Calculated properties

Crystal, Symmetry, System, Theory, Remark, Result
Si2CN4, Aea2, Sr on Si's site, r2SCAN with HSE06 band edges + a polaron self-interaction correction, the host's gap may be too narrow, (−1/−2) double acceptor level above the valence band 2.44 eV; (−1/−2) double acceptor level below the conduction band 3.33 eV
SiH3(NiPr2) adsorbed on α-cristobalite SiO2(101) with 4.9 F per nm², -, 0.61 intact molecules per nm², r2SCAN+rVV10, -, surface deformation energy 0.01 eV; molecular deformation energy on adsorption 0.02 eV; interaction energy of adsorbate and substrate frozen in their adsorbed geometries -0.51 eV; change in nonlocal dispersion energy on adsorption -0.34 eV